DFT results

| Compound | Space group | System | Theory | Remark | E − E_FM (reference started ferromagnetic) [meV per Fe atom] |
|---|---|---|---|---|---|
| monoclinic KFeCl₄ | P2₁/c | without spin polarization | GGA-PBEsol | doubtful: it relaxed to a cell whose proportions differ from the given one's by over 8% | 1842 |
| hexagonal Fe₃Sn | P6₃/mmc | AFM stacking of FM (0001) layers | DFT-LDA | doubtful: it includes the strain energy of another functional's geometry | 147.9 |
| hexagonal Zr₂Fe₃Ge | P6₃/mmc | AFM stacking of FM (0001) layers | r2SCAN meta-GGA | doubtful: it includes the strain energy of another functional's geometry | 14.53 |
| rhombohedral FeB₂N₃ | R32 | without spin polarization | GGA-PBEsol | - | 45.58 |
| NaFeF3 | Cmcm | spins alternating (110) planes | PW91 | doubtful: it includes the strain energy of another functional's geometry | 24.95 |
| rhombohedral Fe₃AsO₇ | R3m | AFM stacking of FM (0001) layers | GGA-PBE | doubtful | -351.8 |
| rhombohedral NaFeO₂ | R3̄m | AFM stacking of FM (112̄0) layers | WC | doubtful: it includes the strain energy of another functional's geometry | 32.53 |
| cubic Fe₃GaB | Pm3̄m | without spin polarization | GGA-PBEsol | - | 162.5 |